Crystal, System, Functional, Remark, Vibrational frequency in the harmonic approximation [cm⁻¹], Harmonic wavenumber ν̃ of the deuterated analogue (D instead of H) [cm⁻¹]
(101)-oriented alpha-cristobalite SiO₂ with 4.9 Q3 Si-OH surface sites per nm², "band of the torsion of OH bonded to Si (one mode per cell) at the reacting site before the step O-HfBr3* + H → O-HfBr2* + HBr (earlier: HfBr4 binds at O-H and loses Br as HBr), simulation cell of 1.6 nm²", r²SCAN+rVV10, such values missed their lab check in r2SCAN+rVV10, 489, 351